Computed values

crystal & space group & theory & result \\
\hline
rhombohedral YH$_{2}$Cl & R$\bar{3}$m, No. 166 & r²SCAN+D4 & ΔE$_{vac}$ across an isolated layer 0.00 eV \\
monoclinic NbS$_{2}$Br$_{2}$ & C2/m, No. 12 & r²SCAN+rVV10 & ΔE$_{vac}$ across an isolated layer 0.00 eV \\
litharge (PbO) & - & r²SCAN+rVV10 & ΔE$_{vac}$ across an isolated layer 0.00 eV \\
monoclinic KNbOI$_{4}$ & C2, No. 5 & r²SCAN+rVV10 & ΔE$_{vac}$ across an isolated layer 0.00 eV; depth of the freestanding layer's conduction band minimum below the vacuum level 5.32 eV \\
triclinic Na$_{2}$Mg(SO$_{3}$)$_{2}$·2H$_{2}$O & P$\bar{1}$, No. 2 & r²SCAN+rVV10 & ΔE$_{vac}$ across an isolated layer 0.00 eV \\
PbFCl-type PbIF & - & optB86b-vdW & ΔE$_{vac}$ across an isolated layer 0.00 eV \\
orthorhombic Co$_{2}$S$_{2}$BrCl & Pmm2, No. 25 & r²SCAN+rVV10 & ΔE$_{vac}$ across an isolated layer 0.48 eV \\
merenskyite (PdTe$_{2}$) & - & vdW-DF-cx & ΔE$_{vac}$ across an isolated layer 0.00 eV \\
rhombohedral Cd$_{2}$P$_{2}$Se$_{6}$ & R$\bar{3}$, No. 148 & r²SCAN+rVV10 & ΔE$_{vac}$ across an isolated layer 0.00 eV \\
rhombohedral cesium rubidium oxide (CsRbO) & R3m, No. 160 & r²SCAN+rVV10 & ΔE$_{vac}$ across an isolated layer 0.38 eV \\
CaPbBr4 & C2/m & r²SCAN+rVV10 & ΔE$_{vac}$ across an isolated layer 0.00 eV \\
monoclinic TlOH & P2$_{1}$, No. 4 & rev-vdW-DF2 & ΔE$_{vac}$ across an isolated layer 0.00 eV \\